| Crystal | Symmetry | System | Theory | Remark | Result |
|---|---|---|---|---|---|
| pseudomorphic V on Au(110) | - | 2 monolayers | r2SCAN+rVV10 | - | work function 3.65 eV; shortest distance from the first layer to substrate Au 2.79 Å; Bader charge per atom of the first layer 0.60 e; magnitude of the top layer's Hirshfeld spin moment per atom 2.79 μB; top layer's d-band centre relative to the Fermi level 1.04 eV |
| hydroxylated monoclinic ZrO2(-111), with 4.5 bridging OH per nm² | - | Cl atom (bonded to Zr of the surface; accepting 2 H bonds from O) of reacted SiMe3Cl (split into C3H9Si (on O) and Cl (on Zr)), coverage 0.75 per nm² | PBEsol ΔSCF on r2SCAN+rVV10 geometries | its lab check passed, but had no case like this; other products may be lower | core-level Cl 2p3/2 binding energy (from the vacuum level of the adsorbate-free surface, calibrated to one measured line) 202.71 eV |
| the gas-phase reaction Al(N(CH3)2)(CH3)2 → Al(N(CH3)2)(CH3) + CH3 | - | - | a collision-limit estimate on r2SCAN-D4//PBE0-D3(BJ) with Lindemann falloff | not checked against measurements | log10 of an upper bound on the rate constant in s⁻¹ (300 °C, in 100 Pa of N2) -11.1 |
| gas-phase reaction [MgH2]2 → 2 MgH2 | - | - | a collision-limit estimate on PBE0-D3(BJ) | not checked against measurements | log10 of an upper bound on the high-pressure rate constant in s⁻¹ (200 °C) 1.1; log10 of an upper bound on the high-pressure rate constant in s⁻¹ (300 °C) 3.7; log10 of an upper bound on the high-pressure rate constant in s⁻¹ (400 °C) 5.4 |
| aqueous-phase [Ag(H2O)5]+ | - | TBP geometry, singlet | ωB97M-V/SMD//B3LYP-D4 with no outer waters | a structure keeps a stray imaginary mode | HOMO energy -9.679 eV; LUMO energy (may be a diffuse state) 0.232 eV; continuum solvation energy -294.4 kJ/mol; dipole moment (about the center of mass) 1.98 D |
| a-SiO2 (4.1 OH/nm²) | - | Mo(C6H6)2 adsorbed on a full inhibitor layer of (dimethylamino)trimethylsilane (bound by SiMe3(NMe2) + H* → SiC3H9* + C2H7N; 2.8 per nm²), less one molecule per cell,, in-plane cell area 1.45 nm² | transition-state theory on optB88-vdW//r2SCAN+rVV10 | not checked against measurements; a structure isn't fully relaxed; one patch of a glass that a learned potential made; the slab has a lower form; with estimated vibrations | Arrhenius activation energy of molecular desorption (250 °C) 0.82 eV; log10 of the rate constant of molecular desorption in s⁻¹ (150 °C) 6.6; log10 of the rate constant of molecular desorption in s⁻¹ (250 °C) 8.5; log10 of the rate constant of molecular desorption in s⁻¹ (350 °C) 9.8 |
| gaseous GaMe2⁻ | - | singlet, anion of: dimethylgallium | ωB97X-D3(BJ) | - | zero-point energy 1.844 eV |
| near-interface Si dangling bond with three O neighbours in SiO2 on the polar 4H-SiC surfaces | - | 4.6 Å into the amorphous SiO2 from interface 1, the Si face, (0001), of 4H-SiC against SiO2, total charge 0, reaction: Si-H + HCl → Si-Cl + H2 | r2SCAN+rVV10 | one path at one site in one model; the products have a lower arrangement; not checked against measurements | energy of the final state relative to the neutral passivated site alone and HCl in the gas -0.82 eV |
| a-HfO2 (6.7 OH/nm²) | - | reaction [C2H3O2]* + HfCl4 → Cl* + [C2H3O2]HfCl3* at a full inhibitor layer of acetic acid (bound by AcOH + OH* → C2H3O2* + H2O; 6.7 per nm²), less one molecule per cell,, supercell area 1.19 nm², p_gas = 10 Pa | transition-state theory on HSE06-D3(BJ)//r2SCAN+rVV10 | not checked against measurements; an unconfirmed saddle; one patch of a glass that a learned potential made; with estimated vibrations | Arrhenius activation energy of the reaction from the adsorbed state (250 °C) 1.57 eV; log10 of the rate constant of the reaction from the adsorbed state in s⁻¹ (250 °C) -2.0; log10 of the forward rate per site in s⁻¹, ignoring the reverse reaction (250 °C) -2.0 |
| polar orthorhombic (Pca21) ZrO2 with In on 6.25% of the cation sites and compensating vacancies on 1.56% of the O sites | - | zero stress, one Zr30In2O63 SQS supercell, coherent switching, oxygen moving across the cation planes, Pbcm pathway | r2SCAN+rVV10 | - | mean travel of the anions relative to the cations 0.719 Å; effective charge of an anion over its travel -2.02 e |
| fluorinated α-Al2O3(0001), θ(F) = 10.2 nm⁻² | - | reaction Al* + 3 F* + 3 SiH4(g) → Al vacancy + AlH3(g) + 3 SiH3F(g) at a top Al atom (originally bonded to 3 F and 3 O), 1.37 nm² cell of a rebuilt version of the surface | rev-vdW-DF2//r2SCAN+rVV10 | r2SCAN+rVV10 missed its lab check on which materials etch; the starting site has a lower form; the surface has many rebuilt forms, and lower ones may exist | overall reaction energy per atom removed 5.83 eV |
| one Ca atom on substrate-free monolayer 1H-WS2 with one vacant W site | - | - | r2SCAN+rVV10 | not checked against measurements; a trap on the path costs more to leave; leaving the opening costs more | barrier to pass through the sheet from where it lands 0.64 eV |
| molybdenum (Mo) | Im-3m | Mo di-vacancy | r2SCAN + transition-state theory with r2SCAN vibrations | this method missed its lab check on diffusion in compounds, but not in pure metals | log10 of the defect's own diffusion coefficient in cm²/s at 300 °C -13.7 |
| pair of neutral Se and Ag atoms in vacuum | - | in the lowest electronic state located | scalar-relativistic r2SCAN | - | energy of the next electron configuration found above the lowest (1.4 Å apart) 0.80 eV; energy of the next electron configuration found above the lowest (1.5 Å apart) 0.95 eV |
| (001)Si/HfO2 structure | - | O atom (bonded to 2 Si at 1.62 to 1.70 Å with an angle of 165°; 1.7 Å from the defect's centre; 0.1 Å into the Si from the interface) at a Si dangling bond (backed by two Si and one O) (charge -1; 0.3 Å into the Si from the interface) in a stack | r2SCAN ΔSCF on HSE06 geometries | atoms' shifts narrowly missed their lab check; one small model of the interface; includes this model's interface dipole | core-level O 1s binding-energy shift (relative to the mean line inside the amorphous HfO2 without the defect) -0.15 eV |
| H2 adsorbed on Si-terminated PtSi(011) (axes b < a < c) | - | - | rev-vdW-DF2 | - | zero-point energy change on adsorption 0.03 eV; net Bader charge on the adsorbate -0.01 e; work function change on adsorption (one adsorbate per 1.58 nm²) -0.01 eV; highest harmonic wavenumber of the adsorbate 4273 cm-1 |
| amorphous oxide of In and Zn in the atomic ratio 1:1 | - | In atom (bonded to 5 O; 2.96 Å from the defect) at interstitial H (charge -1; as H on metal; nearest metals Zn at 1.7 Å, In at 1.8 Å, Zn at 2.7 Å, Zn at 2.8 Å and Zn at 2.8 Å) | HSE06 on r2SCAN geometries | such values missed their lab check, which had only other elements; a learned potential made the glass; usually not the lowest form at this charge | quadrupole coupling C_Q of ¹¹⁵In -231 MHz |
| pair of neutral Na and Sr atoms in vacuum | - | collision treated classically, repulsive wall only, lowest state found, as a function of relative translational energy | scalar-relativistic ωB97M-V | not checked against measurements | momentum-transfer cross section (at 100 eV) 3.50 Å²; momentum-transfer cross section (at 300 eV) 1.90 Å²; momentum-transfer cross section (at 1000 eV) 0.936 Å²; momentum-transfer cross section (at 3000 eV) 0.423 Å² |
| amorphous In-Ga-Zn oxide (In:Ga:Zn = 1:3:6) | - | O atom (bonded to 2 Ga and 2 Zn; 3.30 Å from the defect) at an O vacancy (charge 0; the missing O was bonded to 1 Ga and 2 Zn; nearest metals Zn at 1.6 Å, Ga at 1.6 Å, Zn at 2.2 Å, Zn at 2.6 Å and Ga at 3.3 Å) | r2SCAN | such values missed their lab check; a learned potential made the glass; the sign means little, as η is near 1 | quadrupole coupling C_Q of ¹⁷O -2.92 MHz; field-gradient asymmetry η 0.92 |
| titanium nitride (TiN) | Fm-3m | compressed along the [110] axis, cell otherwise free to relax | r2SCAN | - | volume change (at 12% compressive strain) -6.6 %; volume change (at 14% compressive strain) -7.7 %; volume change (at 16% compressive strain) -8.8 %; volume change (at 18% compressive strain) -9.6 % |
| HfZrO4 | Pc | La on Zr's site, polar orthorhombic phase, Hf and Zr in alternate (001) planes, charge +1, spin 1, about C1 symmetry, nucleus: O with 2 Zr at 2.15 to 2.22 Å, 1 Hf at 2.23 Å and 1 O at 2.31 Å, with the most spin | HSE06 | a lower, rearranged state exists; the defect's images may have set the spin's place | principal ¹⁷O hyperfine value (smallest in size) 18.8 MHz; principal ¹⁷O hyperfine value (middle in size) 19.5 MHz; principal ¹⁷O hyperfine value (largest in size) -123 MHz; core-polarization part of the isotropic ¹⁷O hyperfine coupling 40.7 MHz |
| WOCl4* + AlH2* → WOCl3* + AlH2Cl* on W(110) | - | - | RPBE//rev-vdW-DF2 | this method puts whole depositions too far uphill | reaction energy (each species adsorbed separately) -1.73 eV |
| the gas-phase reaction SeH(NEtMe) → SeH + NEtMe | - | - | a collision-limit estimate on CCSD(T)//PBE0-D3(BJ) | not checked against measurements | log10 of an upper bound on the high-pressure rate constant in s⁻¹ (200 °C) -4.2; log10 of an upper bound on the high-pressure rate constant in s⁻¹ (300 °C) -0.4; log10 of an upper bound on the high-pressure rate constant in s⁻¹ (400 °C) 2.3 |
| molecularly adsorbed H(acac) on Rh(111) | - | Hacac: acetylacetone (enol) | rev-vdW-DF2 | this method missed its lab check on binding energies | harmonic free energy of adsorption at 10 Pa (200 °C) -0.08 eV; harmonic free energy of adsorption at 10 Pa (300 °C) 0.23 eV; harmonic free energy of adsorption at 10 Pa (400 °C) 0.54 eV |
| gaseous AlH2(NH3) | - | name: amminedihydridoaluminium | binary-encounter-Bethe (BEB) theory on Hartree-Fock orbitals with an ωB97M-V threshold | not checked against measurements | total electron-impact ionization cross section at 8 eV 0.694 Å²; total electron-impact ionization cross section at 10 eV 1.36 Å²; total electron-impact ionization cross section at 12 eV 2.12 Å²; total electron-impact ionization cross section at 15 eV 3.36 Å²; total electron-impact ionization cross section at 20 eV 4.96 Å²; total electron-impact ionization cross section at 30 eV 6.93 Å² |
| MgCl2 surface with (10-14) orientation | - | reaction Mg* + 2 Cl* + 2 C2H6(g) → Mg vacancy + Mg(C2H5)2(g) + 2 HCl(g) at a top Mg atom (originally bonded to 5 Cl), 1.56 nm² slab cell | r2SCAN+rVV10 | this method missed its lab check on which materials etch | overall reaction energy per atom removed 8.43 eV |
| amorphous oxide of Ga and Zn in the atomic ratio 1:5 | - | O atom (bonded to 4 Zn; 1.99 Å from the defect) at interstitial H (charge -1; as a hydroxyl; nearest metals Zn at 2.3 Å, Zn at 2.4 Å, Ga at 2.5 Å, Zn at 2.5 Å and Zn at 2.6 Å) | HSE06 on r2SCAN geometries | such values missed their lab check; a learned potential made the glass; it may ionize in a larger cell; metals trap two of the electrons, and in HSE06 such forms are almost never as stable as charge +1; includes a lasting rearrangement of the glass | quadrupole coupling C_Q of ¹⁷O -1.69 MHz |
| BaAu2Sn2 | P4/nmm | r2SCAN structure | PBEsol | - | product ρλ of resistivity and mean free path (constant mean free path, along a) 12.8 ×10⁻¹⁶ Ω m²; product ρλ of resistivity and mean free path (constant mean free path, along c) 31.5 ×10⁻¹⁶ Ω m²; product ρλ of resistivity and mean free path (constant mean free path, from the conductivity's mean over directions) 15.9 ×10⁻¹⁶ Ω m² |
| gas-phase dissociative ionization e⁻ + dmp → CH2NMe2⁺ + C2H4 + 2 e⁻ | - | parent molecule: 3-dimethylaminopropyl radical | r2SCAN-D4//ωB97X-D3(BJ) | not checked against measurements | thermochemical threshold energy at 0 K 6.35 eV |
| bare Ru(0001) versus methylated amorphous SiO2 (a model of SiOCH), with 2.8 Si-CH3 and 1.4 OH per nm² | - | initial uptake of bis(cyclopentadienyl)ruthenium after the inhibitor trimethoxy(propyl)silane (100 Pa; a full layer wherever it stays), precursor at 10 Pa | transition-state theory on optB88-vdW//r2SCAN+rVV10 (no better than guessing on published processes) | r2SCAN+rVV10 missed its lab check on sticking probabilities; first steps on ideal surfaces, not a film's selectivity; one patch of a glass that a learned potential made; the slab may have a lower form; this approach missed its lab check on selectivity; uptake on Ru(0001) may be too high; uptake on SiOCH may be too low | log10 of the uptake rate on Ru(0001) over that on SiOCH (150 °C) 10.9; log10 of the uptake rate on Ru(0001) over that on SiOCH (250 °C) 7.9; log10 of the uptake rate on Ru(0001) over that on SiOCH (350 °C) 6.0 |
| the gas-phase reaction HMe-amd → CH3NHC(CH3)N + CH3 | - | HMe-amd: N,N'-dimethylacetamidine | a collision-limit estimate on ωB97M(2)//PBE0-D3(BJ) with Lindemann falloff | not checked against measurements | log10 of an upper bound on the rate constant in s⁻¹ (300 °C, in 100 Pa of N2) -10.8 |
| an extra Cu atom in amorphous Zn2SiO4 | - | charge +1, mean over cells' lowest sites | r2SCAN | this method missed its lab check; a learned potential made the glass | distance from Cu to its nearest atom 1.86 Å |